[r2SCAN] tetragonal YIrSi3 [I4mm], (100)-oriented surface, 8.3 Å thick: γ_surf = 1.31 J m-2
[r²SCAN+rVV10] rhombohedral Pb3CdS2Se2 [R-3m], (10-10)-oriented surface, 6.0 Å thick: γ_surf = 0.57 J m-2